Simulation summary

According to RPBE, Rh (Fm-3m) (under a constant hydrostatic pressure of 4 GPa, in tension along [111], other stresses relaxed, stress and strain counted from the hydrostatic state) (remark: past the first instability in r2SCAN) has a true stress in tension at 10% strain of 30.3 GPa, a true stress in tension at 12.5% strain of 33.7 GPa, a true stress in tension at 15% strain of 35.9 GPa, a true stress in tension at 17.5% strain of 37.3 GPa, a true stress in tension at 20% strain of 38.0 GPa and a true stress in tension at 22.5% strain of 38.0 GPa.